Simulation summary

a-HfO2 with an OH site density of 6.7 sites/nm², reaction [C2F3O2]* + HfCl4 → Cl* + [C2F3O2]HfCl3* at a full inhibitor layer of CF3COOH (bound by CF3COOH + OH* → C2O2F3* + H2O; 4.2 per nm²), less one molecule per cell,, 1.19 nm² cell by r2SCAN+rVV10 (remark: an unconfirmed saddle; one patch of a glass that a learned potential made) → Hf–O distance between the reacting atoms in the transition state 2.30 Å, shorter reacting Cl-Hf distance at the transition state 2.67 Å, longer reacting Cl-Hf distance at the transition state 3.24 Å
bare Cu(111), reaction Hf(OtBu)4 → Hf(OtBu)3* + OtBu* (Hf(OtBu)4 = tetrakis(tert-butoxo)hafnium) at a full inhibitor layer of 3-hexyne (bound by hexyne → C6H9* + ½ H2; 2.7 per nm²), 1.48 nm² cell by r2SCAN+rVV10 (remark: an unconfirmed saddle) → Hf–O distance between the reacting atoms in the transition state 3.30 Å, O–Cu distance between the reacting atoms in the transition state 3.57 Å
bare Mo(110) slab, reaction [C2H5O]* + HfCl4 → Cl* + [C2H5O]HfCl3 at a full inhibitor layer of ethanol (bound by EtOH → C2H5O* + ½ H2; 5.9 per nm²), less one molecule per cell,, 1.54 nm² cell by r2SCAN+rVV10 (remark: the reference layer relaxed to a lower form) → Hf–O distance between the reacting atoms in the transition state 2.84 Å, Hf–Cl distance between the reacting atoms in the transition state 2.46 Å, Cl–Mo distance between the reacting atoms in the transition state 3.75 Å, O–Mo distance between the reacting atoms in the transition state 2.35 Å
bare W(110) slab, reaction Hf(OiPr)4 → Hf(OiPr)3* + OiPr* (Hf(OiPr)4 = tetraisopropoxohafnium) at a full inhibitor layer of bis(dimethylamino)dimethylsilane (bound by SiMe2(NMe2)2 → SiC4H12N* + C2H6N*; 1.3 per nm²), less one molecule per cell,, 1.48 nm² cell by r2SCAN+rVV10 → Hf–O distance between the reacting atoms in the transition state 2.52 Å, Hf–W distance between the reacting atoms in the transition state 2.72 Å, O–W distance between the reacting atoms in the transition state 2.08 Å
NH2/NH-terminated amorphous Si3N4 (4.3 NH2/nm², 4.3 NH/nm²), reaction [C2F3O2]* + Hf(NMe2)4 → NMe2* + [C2F3O2]Hf(NMe2)3 (Hf(NMe2)4 = tetrakis(dimethylamido)hafnium) at a full inhibitor layer of CF3COOH (bound by CF3COOH + NH2* → C2O2F3* + NH3; 3.4 per nm²), less one molecule per cell,, 1.16 nm² cell by r2SCAN+rVV10 (remark: an unconfirmed saddle; one patch of a glass that a learned potential made; the slab has a lower form) → Hf–O distance between the reacting atoms in the transition state 3.62 Å, N–Si distance between the reacting atoms in the transition state 2.71 Å, Hf–N distance between the reacting atoms in the transition state 2.19 Å, O–Si distance between the reacting atoms in the transition state 1.77 Å
wurtzite CoO(0001) with 5.7 bridging OH per nm² (a model of native cobalt oxide), reaction [C2H3O2]* + Hf(NMe2)4 → NMe2* + [C2H3O2]Hf(NMe2)3* (Hf(NMe2)4 = tetrakis(dimethylamido)hafnium) at a full inhibitor layer of acetic acid (bound by AcOH + OH* → C2H3O2* + H2O; 5.7 per nm²), less one molecule per cell,, 1.40 nm² cell by r2SCAN+rVV10 (remark: other bonds change too) → Hf–O distance between the reacting atoms in the transition state 2.19 Å, N–Co distance between the reacting atoms in the transition state 1.95 Å, Hf–N distance between the reacting atoms in the transition state 3.18 Å
bare Ru(0001) slab, reaction [C2H3O2]* + HfCl4 → Cl* + [C2H3O2]HfCl3* at a full inhibitor layer of acetic acid (bound by AcOH → C2H3O2* + ½ H2; 7.6 per nm²), 1.57 nm² cell by r2SCAN+rVV10 → Hf–O distance between the reacting atoms in the transition state 1.95 Å, Hf–Cl distance between the reacting atoms in the transition state 3.31 Å, Cl–Ru distance between the reacting atoms in the transition state 3.40 Å
a-SiO2 with an OH site density of 4.1 sites/nm², reaction [C5H9O2]* + HfCp(NMe2)3 → NMe2* + [C5H9O2]Hf(C5H5)(NMe2)2 (HfCp(NMe2)3 = (cyclopentadienyl)tris(dimethylamido)hafnium) at a full inhibitor layer of pivalic acid (bound by tBuCOOH + OH* → C5H9O2* + H2O; 2.8 per nm²), 1.45 nm² cell by r2SCAN+rVV10 (remark: a spectator ligand has slipped on or left its metal; one patch of a glass that a learned potential made; the slab has a lower form) → Hf–O distance between the reacting atoms in the transition state 2.34 Å, N–Si distance between the reacting atoms in the transition state 1.84 Å, Hf–N distance between the reacting atoms in the transition state 2.39 Å, O–Si distance between the reacting atoms in the transition state 2.34 Å